| formula | system | method | remark | result |
|---|---|---|---|---|
| amorphous GeSe2 | reaction Se-Se + CH3OH → Se-OCH3 + H-Se of one molecule with one Se-Se bond, mean over 3 typical bonds | PBE0-D3(BJ) on r2SCAN+rVV10 geometries | barely checked against measurements; a learned potential made the glass; probably about 0.2 eV too low, to judge by coupled cluster on molecules; at some sites it includes a lasting rearrangement of the glass | barrier height ΔE‡ relative to the infinitely separated molecule and glass 2.08 eV |
| ZrO2 with an amorphous structure | reaction Zr-O + HBr → Zr-Br + H-O of one molecule with one Zr-O bond, attack on Zr bonded to 7 O, cleaving one typical 2.18 Å bond to O that links 3 Zr, at 102° and 103° to that bond | PBE0-D3(BJ) on r2SCAN+rVV10 geometries | barely checked against measurements; a learned potential made the glass; other bonds change too; probably about 0.2 eV too low, to judge by coupled cluster on molecules; the search is unsure in glasses with a metal; the attacked bond doesn't fully break | barrier height ΔE‡ relative to the infinitely separated molecule and glass 3.96 eV; activation energy relative to the molecule's lowest-energy state next to the bond 0.14 eV |
| Nb2O5 with an amorphous structure | reaction Nb-O + CH3OH → Nb-OCH3 + H-O of one molecule with one Nb-O bond, attack on Nb bonded to 6 O, cleaving one typical 2.15 Å bond to O that links 3 Nb, at 118° and 131° to that bond | PBE0-D3(BJ) on r2SCAN+rVV10 geometries | barely checked against measurements; a learned potential made the glass; other bonds change too; probably about 0.2 eV too low, to judge by coupled cluster on molecules; the search is unsure in glasses with a metal; the attacked bond doesn't fully break | barrier height ΔE‡ relative to the infinitely separated molecule and glass 1.81 eV |
| germanium (100)-(2×1) with a single hydrogen on each dimer atom | etch step (*Ge)2(*GeH)GeCl + Cl(g) → (*Ge)2GeCl2 + *GeH• (Cl• breaking the Ge-Ge dimer bond), 1.28 nm² supercell | HSE06-D3(BJ)//r2SCAN+rVV10 | this method missed its lab check on barriers; a barrierless path may exist; a lower path may exist; its electronic state is in doubt; semilocal DFT tends to lower or remove radicals' barriers; the etchant has already bound at the start; the saddle may be that of another motion; without the halogen atom's spin-orbit coupling | transition-state energy relative to the separated reactants -1.19 eV |
| La2Si2O7 with an amorphous structure | reaction Si-O + NH3 → Si-NH2 + H-O of one molecule with one Si-O bond, single site chosen for a low-energy product: bond length 1.64 Å, Si under attack bound to 4 O, departing O bound to 1 Si and 2 La with angles of 86° and 165° to that bond | r2SCAN+rVV10 | barely checked against measurements; a learned potential made the glass; other bonds change too; probably about 0.2 eV too low, to judge by coupled cluster on molecules; the search is unsure in glasses with a metal | barrier height ΔE‡ relative to the infinitely separated molecule and glass 1.65 eV |
| a-SiOC (9 at.% C, H-free, Si42C10O64 supercell) | reaction Si-C + HCl → Si-Cl + H-C of one molecule with one Si-C bond, averaged over 3 representative bonds | rev-vdW-DF2 on r2SCAN+rVV10 geometries | barely checked against measurements; the glass is a bond-switching model; probably about 0.2 eV too low, to judge by coupled cluster on molecules | barrier height ΔE‡ relative to the infinitely separated molecule and glass 3.28 eV; activation energy relative to the molecule's lowest-energy state next to the bond 2.56 eV |
| alpha-cristobalite SiO2 (101) surface, single silanol coverage 4.9 /nm² | reaction O-Co(C5H5)* + H2S → O-Co(SH)* + CpH (co-reactant's ligand exchange; following O-H* + CoCp2 → O-Co(C5H5)* + CpH; the grafted Co is bonded to one O and one OH of the surface), 1.63 nm² supercell | RPBE//r2SCAN+rVV10 | r2SCAN+rVV10 missed its lab check on barriers; a higher saddle may lie on the way; a spin crossing wasn't calculated; its electronic state is in doubt; the reference surface isn't in its lowest form | transition-state energy relative to the separated reactants -0.05 eV |
| Si(110) with a monolayer of F (one on each outermost Si atom) | etch step (*Si)(*SiF)2SiF + Cl(g) → (*Si)(*SiF)SiClF + *SiF• (Cl• breaking the Si-Si chain bond), cell area 1.25 nm² | r2SCAN+rVV10 | this method missed its lab check on barriers; a barrierless path may exist; a lower path may exist; any barrier to the etchant's arrival is left out; other bonds change too; semilocal DFT tends to lower or remove radicals' barriers; the saddle covers only a later part of the step; the saddle may be that of another motion; without the halogen atom's spin-orbit coupling | transition-state energy relative to the separated reactants -0.15 eV |
| Ta2O5 with an amorphous structure | reaction Ta-O + H2S → Ta-SH + H-O of one molecule with one Ta-O bond, one site chosen for a low-lying TS, d(Ta–O) = 1.84 Å, ∠Ta–O–Ta = 141°, 6 O on the attacked Ta, 2 Ta on the leaving O | r2SCAN+rVV10 | barely checked against measurements; a learned potential made the glass; other bonds change too; probably about 0.2 eV too low, to judge by coupled cluster on molecules; the search is unsure in glasses with a metal; the attacked bond doesn't fully break; a higher saddle may lie on the way | barrier height ΔE‡ relative to the infinitely separated molecule and glass 0.74 eV |
| GeSe with an amorphous structure | reaction Ge-Se + H2O → Ge-OH + H-Se of one molecule with one Ge-Se bond, one site chosen for a low-lying TS, d(Ge–Se) = 2.52 Å, ∠Ge–Se–Ge = 89°, 3 Se on the attacked Ge, 2 Ge on the leaving Se | PBE0-D3(BJ) on r2SCAN+rVV10 geometries | barely checked against measurements; a learned potential made the glass; probably about 0.2 eV too low, to judge by coupled cluster on molecules; the attacked bond doesn't fully break; a higher saddle may lie on the way | barrier height ΔE‡ relative to the infinitely separated molecule and glass 0.60 eV; activation energy relative to the molecule's lowest-energy state next to the bond 0.97 eV |
| amorphous carbon-doped silicon oxide (SiCOH) with a methyl/Si molar ratio of unity (represented by Si22C22O33H66) | reaction Si-CH3 + H2S → Si-SH + CH4 of one molecule with one Si-CH3 bond, single site chosen for a low-energy transition state: bond length 1.84 Å, Si under attack with 3 O and 1 C neighbors, departing C with 3 H and 1 Si neighbors and angles to the bond of 111°, 111° and 112° | r2SCAN+rVV10 | barely checked against measurements; the glass is a bond-switching model; probably about 0.2 eV too low, to judge by coupled cluster on molecules | barrier height ΔE‡ relative to the infinitely separated molecule and glass 1.86 eV; activation energy relative to the molecule's lowest-energy state next to the bond 2.30 eV |
| SnF4 (001) | ligand transfer F* + Ga(CH3)3 → CH3* + GaF(CH3)2, which hands CH3 to a top Sn atom (originally bonded to 6 F), 1.65 nm² supercell | RPBE//r2SCAN+rVV10 | r2SCAN+rVV10 missed its lab check on barriers | transition-state energy relative to the separated reactants 1.15 eV; barrier for the reverse step, starting from the adsorbed products 2.49 eV |
| amorphous Si2N2O | reaction Si-N + CH3OH → Si-OCH3 + H-N of one molecule with one Si-N bond, at one 1.74 Å bond picked for a low product, with the attacked Si bonded to 1 O and 3 N, and the leaving N to 3 Si at angles of 115° and 121° to the bond | rev-vdW-DF2 on r2SCAN+rVV10 geometries | barely checked against measurements; a learned potential made the glass; probably about 0.2 eV too low, to judge by coupled cluster on molecules; the attacked bond doesn't fully break | barrier height ΔE‡ relative to the infinitely separated molecule and glass 1.68 eV |
| HfSiO4 with an amorphous structure | reaction Si-O + CH3OH → Si-OCH3 + H-O of one molecule with one Si-O bond, lowest value found among bonds of this type | r2SCAN on r2SCAN+rVV10 geometries | barely checked against measurements; a learned potential made the glass; probably about 0.2 eV too low, to judge by coupled cluster on molecules; the search is unsure in glasses with a metal; the molecule may have easier ways to react; the attacked bond doesn't fully break | barrier height ΔE‡ relative to the infinitely separated molecule and glass 0.75 eV |
| Ta3N5 with an amorphous structure | reaction Ta-N + NH3 → Ta-NH2 + H-N of one molecule with one Ta-N bond, local geometry of one bond selected for a low transition state: length 1.97 Å, Ta–N–Ta angles involving it 100° and 135°, 5 N nearest neighbours at the attacked Ta, 3 Ta at the leaving N | rev-vdW-DF2 on r2SCAN+rVV10 geometries | barely checked against measurements; a learned potential made the glass; other bonds change too; probably about 0.2 eV too low, to judge by coupled cluster on molecules; the search is unsure in glasses with a metal; the attacked bond doesn't fully break | barrier height ΔE‡ relative to the infinitely separated molecule and glass 0.54 eV |
| Ga2O3 with an amorphous structure | reaction Ga-O + H2 → Ga-H + H-O of one molecule with one Ga-O bond, averaged over 3 representative bonds | r2SCAN on r2SCAN+rVV10 geometries | barely checked against measurements; a learned potential made the glass; probably about 0.2 eV too low, to judge by coupled cluster on molecules; the search is unsure in glasses with a metal; reducing the cations instead may be far more favourable; at some sites the attacked bond doesn't fully break; at some sites a higher saddle may lie on the way | barrier height ΔE‡ relative to the infinitely separated molecule and glass 2.29 eV |
| amorphous SiO_x (x = 1.75) in a supercell of composition Si40O70 | reaction Si-Si + NH3 → Si-NH2 + H-Si of one molecule with one Si-Si bond, averaged over 3 representative bonds | r2SCAN on r2SCAN+rVV10 geometries | barely checked against measurements; the glass is a bond-switching model; probably about 0.2 eV too low, to judge by coupled cluster on molecules; many such bonds gave no path; at some sites the search may have missed a lower form | barrier height ΔE‡ relative to the infinitely separated molecule and glass 3.09 eV |
| amorphous SiO_x (x = 1.5) in a supercell of composition Si44O66 | reaction Si-O + H2 → Si-H + H-O of one molecule with one Si-O bond, lowest value found among bonds of this type | r2SCAN on r2SCAN+rVV10 geometries | barely checked against measurements; the glass is a bond-switching model; probably about 0.2 eV too low, to judge by coupled cluster on molecules | barrier height ΔE‡ relative to the infinitely separated molecule and glass 1.91 eV |
| Na2Si2O5 with an amorphous structure | reaction Si-O + HF → Si-F + H-O of one molecule with one Si-O bond, one representative site, d(Si–O) = 1.64 Å, ∠Si–O–Si = 130°, attacked Si bound to 4 O, leaving O to 2 Si | PBE0-D3(BJ) on r2SCAN+rVV10 geometries | barely checked against measurements; a learned potential made the glass; other bonds change too; probably about 0.2 eV too low, to judge by coupled cluster on molecules; the search is unsure in glasses with a metal; the highest of 2 saddles | barrier height ΔE‡ relative to the infinitely separated molecule and glass 0.89 eV |